| formula | symmetry | functional | result |
|---|---|---|---|
| ZrSb | P6$_{3}$/mmc, hexagonal | r2SCAN | B$_{0}$ 94 GPa |
| RbScF$_{4}$ | Cmcm, orthorhombic | r²SCAN+rVV10 | atomic volume 16.9 Å^3/atom |
| Sm$_{30}$O$_{44}$(O$_{2}$) | Cm, monoclinic | r2SCAN | formation energy from the elements -3.66 eV per atom |
| Li2Hg3S4 | P-1 | r²SCAN, on the structure from r²SCAN+rVV10, of the electrons alone | n (r²SCAN) 2.466; r²SCAN-calculated refractive index anisotropy Δn 0.504 |